r2SCAN predicts that pyrochlore Lu₂Pt₂O₇ ((111)-plane biaxial strain: -1.2%) has a CBM effective mass of 1.14 m₀.

LDA (VWN) gives Kr (P6₃/mmc) (pressurized to 8 GPa) a CBM effective mass of 0.33 m₀. Experiment gives Kr (solid, Fm-3m) at ambient pressure an electron mass of 0.5 m_e (from Wannier series of methyl iodide impurity, impurity absorption spectra).